DFT results

At the r²SCAN level, NiGeS (space group Pca21, No. 29) shows a compression modulus of 125 GPa. According to r²SCAN, ordered AlAs0.5P0.5 (space group P-4m2, No. 115) has a compression modulus of 83 GPa. At the r²SCAN level, BaSrPd3P3 (space group Immm) shows a compression modulus of 93 GPa. According to r²SCAN, Ca3HgZn2Al10Te20 (space group P1, No. 1) has a compression modulus of 27 GPa. At the r²SCAN level, Ag3CuRh2O6 (space group C2/m, No. 12) shows a compression modulus of 156 GPa. At the r²SCAN level, BiCu15CdZn8Ge7S32 (space group P-4, No. 81) shows a compression modulus of 79 GPa. According to r²SCAN, LuZr2TaPbC3 (space group R-3m, No. 166) has a compression modulus of 159 GPa. According to r2SCAN+rVV10, Bi2MgTe4 (space group C2/m, No. 12) has a compression modulus of 37 GPa. At the r²SCAN level, Ta10C9 (space group C2/m, No. 12) shows a compression modulus of 318 GPa. According to r²SCAN, Na2MoO4 (space group Fddd, No. 70) has a compression modulus of 38 GPa. At the r²SCAN level, Y7Ir16AsO48 (space group Cm) shows a compression modulus of 150 GPa. According to r²SCAN, Ti2WO7 (space group C2/m) has a compression modulus of 152 GPa.